When Sr2AlNbO6 (P4/mmm) (+1.5% uniaxial strain along [100]) is calculated with mBJ, the hole conductivity effective mass (directional harmonic mean) is 1.450 mₑ. When SnGeC2 (Cm) (+0.5% biaxial strain in the (001) plane) is calculated with optB88-vdW, the hole conductivity effective mass (directional harmonic mean) is 0.368 mₑ. When ScGaP₂O₈ (P4̄, #81) (biaxial ε∥ = -2%, (001) plane) is calculated with r2SCAN (remark: doubtful), the hole conductivity effective mass (directional harmonic mean) is 5.821 mₑ. We ran GFN1-xTB (tight binding) on AlB₇N₈ (Cmm2, #35) (under uniaxial strain of -1% in the [100] direction) (remark: doubtful) and found that its hole conductivity effective mass (directional harmonic mean) is 1.021 mₑ. We ran LDA on MgCdZn₂O₄ (Pm, #6) and found that its hole conductivity effective mass (directional harmonic mean) is 0.419 mₑ. When MgHgZn2Te4 (P-4m2) (-1.5% uniaxial strain along [100]) is calculated with PBEsol, the hole conductivity effective mass (directional harmonic mean) is 0.156 mₑ. When InAlO3 (P63/mmc) (-1.5% biaxial strain in the (0001) plane) is calculated with LAK, the hole conductivity effective mass (directional harmonic mean) is 1.656 mₑ, the strain energy is 5.845 meV per atom and the ⟨σ∥⟩ (tension positive) is -5.605 GPa. When CSnO₄ (C2, #5) is calculated with optB88-vdW, the hole conductivity effective mass (directional harmonic mean) is 2.733 mₑ. When Pb₃CdSSe₃ (R3m, #160) is calculated with PBE, the hole conductivity effective mass (directional harmonic mean) is 0.222 mₑ, the GH is 21.79 GPa, the isotropic Young's modulus in the Voigt–Reuss–Hill (VRH) scheme is 57.31 GPa, the elastic tensor component C11 is 78.26 GPa and the elastic tensor component C12 is 39.36 GPa. When Cr₄S₃Se₃ (R3, #146) is calculated with PBEsol (remark: doubtful: the gap is so narrow that the bands may be inverted), the hole conductivity effective mass (directional harmonic mean) is 0.382 mₑ. When In₃AlN₄ (Pm, #6) (under uniaxial strain of -2% in the [100] direction) is calculated with PBEsol, the hole conductivity effective mass (directional harmonic mean) is 0.205 mₑ, the strain energy is 3.746 meV per atom and the σ_uniaxial (tensile > 0) is -4.079 GPa. We ran PBE on K2AgBi (Cmcm) (-1.5% uniaxial strain along [100]) and found that its hole conductivity effective mass (directional harmonic mean) is 1.263 mₑ, its strain energy is 0.849 meV per atom and its σ_uniaxial (tensile > 0) is -0.487 GPa.